{"compound": "am-SiO₂ with a surface F concentration of 4.1 at./nm²", "system": "O atom (bonded to P, and to Si of the surface) of intact adsorbed BuPO3H2, surface coverage 0.69 nm⁻²", "method": "r²SCAN ΔSCF on r²SCAN+rVV10 geometries", "remark": "its lab check passed, but had no case like this; one small patch, and a learned potential made the glass; the surface is metastable, as it has a lower form", "O 1s BE (vs. E_vac of the adsorbate-free surface, one-point calibration to experiment) [eV]": 539.37, "binding energy offset of the oxygen 1s photoemission peak from the substrate's own peak [eV]": 0.57, "O 1s BE shift from the substrate line (initial-state part only) [eV]": 0.69, "relaxation contribution to the O 1s chemical shift with respect to the substrate peak [eV]": -0.12}